When tetragonal InGaAs2 (112) [zincblende (110)] covered by B1 LiH (100) is calculated with r2SCAN+rVV10 with HSE06 band edges, the valence-band edge of LiH above that of InGaAs2 is -2.17 eV and the conduction-band edge of LiH above that of InGaAs2 is 1.23 eV.

We ran r2SCAN+rVV10 on Cmcm BaPd(010) on Fm-3m K2S(110), fit 3 and found that its shortest film–substrate distance is 3.17 Å and its interfacial dipole shift is 0.559 eV.

When cubic TiC (100) covered by monoclinic Nb6C5 (11-1) is calculated with r2SCAN+rVV10, the work of separation per unit area is 3.14 J m-2, the shortest film–substrate distance is 2.08 Å and the work function difference (Nb6C5 minus TiC) is -0.996 eV.

When the Cu(Pd) alloy at 750 K is calculated with r²SCAN, the free energy of grain boundary segregation is -0.184 eV, the grain boundary segregation energy for the lowest-energy site is -0.374 eV and the excess volume per solute atom is 4.03 Å³.

When Pm-3n Nb3Sn(110) on Fm-3m HfO2(110), fit 2 is calculated with r2SCAN+rVV10 (remark: this method failed a lab check: work of separation), the work of separation per unit area is 2.31 J m-2.

When TlLaF4 [P4/mmm, no. 123] is calculated with G0W0 with spin-orbit coupling, the calculated band-gap energy is 6.57 eV.

When hexagonal NbN (10-10)/cubic GeTe (100) is calculated with r2SCAN+rVV10 with HSE06 band edges (remark: this method failed a lab check: a barrier's change between two metals on one substrate), the n-type SBH is 0.653 eV and the p-type SBH is -0.371 eV.

We ran r2SCAN+rVV10 on Pnma GdGaO3(001) on P-3m1 CaMg2Bi2(01-11), fit 2 and found that its work of separation per unit area is 1.39 J m-2, its shortest film–substrate distance is 1.98 Å and its interfacial dipole shift is -0.869 eV.

When β-BeO2H2 (011) covered by rhombohedral Sr3P2O8 (0001) is calculated with r2SCAN+rVV10 with HSE06 band edges, the valence-band edge of Sr3P2O8 above that of BeO2H2 is 1.83 eV and the conduction-band edge of Sr3P2O8 above that of BeO2H2 is 1.76 eV.

We ran r2SCAN+rVV10 on monoclinic Co2Al9 (001) covered by face-centered cubic Pt (100) and found that its work of separation per unit area is 6.29 J m-2, its shortest film–substrate distance is 2.49 Å and its work function difference (Pt minus Co2Al9) is 1.70 eV.

We ran r2SCAN+rVV10 on ML WSi2N4 contacted by ZrC (100) and found that its unrelaxed W_sep is 0.400 J m-2, its vertical distance between the monolayer and the surface is 3.35 Å, its work function Φ of the contact is 4.00 eV and its change in vacuum level upon adsorption of the 2D material is -0.411 eV.

When a Ta3Bi electrode on a-HfO2 is calculated with r²SCAN (remark: a learned potential made the glass), the work function of the separated electrode is 4.03 eV and the rigid work of separation is 1.02 J m-2.

When 1L-SnSb2Te4/1L-BiBrTe is calculated with r2SCAN+rVV10 with HSE06 band edges (remark: this method failed a lab check: barrier for holes), the valence-band edge of BiBrTe above that of SnSb2Te4 is -0.922 eV.

When cubic ZnGa2O4 (111) covered by hexagonal K3As (10-10) is calculated with r2SCAN+rVV10 with HSE06 band edges, the valence-band edge of K3As above that of ZnGa2O4 is 3.34 eV and the conduction-band edge of K3As above that of ZnGa2O4 is -0.347 eV.

When Fm-3m CaS(100) on I4/mcm SrS2(112) is calculated with r2SCAN+rVV10, the work of separation per unit area is 0.544 J m-2, the shortest film–substrate distance is 2.83 Å and the interfacial dipole shift is -0.267 eV.

We ran r2SCAN+rVV10 with HSE06 band edges on stannite-type Cu2CdSnTe4 (101) covered by orthorhombic GeSe (001) and found that its valence-band edge of GeSe above that of Cu2CdSnTe4 is 0.0639 eV and its conduction-band edge of GeSe above that of Cu2CdSnTe4 is 0.883 eV.

When P4/nmm LaOBr(001) on C2/m Ga2O3(100) is calculated with r2SCAN+rVV10, the work of separation per unit area is 0.307 J m-2, the shortest film–substrate distance is 3.00 Å and the interfacial dipole shift is -0.353 eV.

When cubic MgAg (111) covered by ζ-Fe2N-type W2C (010) is calculated with r2SCAN+rVV10, the work of separation per unit area is 3.10 J m-2 and the shortest film–substrate distance is 2.19 Å.

When orthorhombic LaOS (201) covered by cubic Ge (100) is calculated with r2SCAN+rVV10 with HSE06 band edges, the valence-band edge of Ge above that of LaOS is 1.28 eV and the conduction-band edge of Ge above that of LaOS is -0.561 eV.

We ran r2SCAN+rVV10 on monoclinic Cu2SiSe3 (010) covered by hexagonal NiSb (10-11) (remark: this method failed a lab check: work of separation) and found that its work of separation per unit area is 1.29 J m-2.

We ran r2SCAN+rVV10 with HSE06 band edges on P63/mmc Ti2AlC(0001) on Fm-3m NaI(100), fit 2 (remark: this method failed a lab check: a barrier's change between two metals on one substrate) and found that its n-type SBH is 0.0762 eV and its p-type SBH is 4.39 eV.

When cubic InP (110) covered by tetragonal Na2HgO2 (110) is calculated with r2SCAN+rVV10 with HSE06 band edges, the valence-band edge of Na2HgO2 above that of InP is -2.40 eV and the conduction-band edge of Na2HgO2 above that of InP is -0.988 eV.

When a BiY electrode on a-SiO2 is calculated with r2SCAN with HSE06 band edges (remark: a learned potential made the glass; doubtful), the p-type SBH is 5.81 eV.

When R-3c PrAlO3(11-20) on Cmc21 Rb2S3(100) is calculated with r2SCAN+rVV10, the work of separation per unit area is 0.644 J m-2, the shortest film–substrate distance is 2.49 Å and the interfacial dipole shift is 1.06 eV.